Computed values

formula; case; method; remark; ¹⁷O quadrupole coupling constant (C_Q) [MHz]
a-InGaZnO4 (cooling rate 270 K/ps); "O atom (bonded to 1 Ga and 2 Zn; 3.64 Å from the defect) at interstitial H (charge -1; as a hydroxyl; nearest metals Ga at 2.4 Å, In at 2.6 Å, In at 2.6 Å, Zn at 3.0 Å and Ga at 3.2 Å)"; LAK on r2SCAN geometries; "such values missed their lab check; a learned potential made the glass; it may ionize in a larger cell; metals trap two of the electrons, and in HSE06 such forms are almost never as stable as charge +1; includes a lasting rearrangement of the glass"; -4.07